We ran r2SCAN+rVV10 on Ag3SnSe2S2 (C2) and found that its average net Bader charge per Ag atom is 0.41 e, its average net Bader charge per Sn atom is 1.40 e, its average net Bader charge per Se atom is -0.57 e and its average net Bader charge per S atom is -0.75 e.

When Ca2Cu4Si3P (P4mm) is calculated with DFT (r2SCAN), the principal EFG component Vzz at the P site is 2.86 ×10²¹ V/m² and the ηQ(P) is 0.00.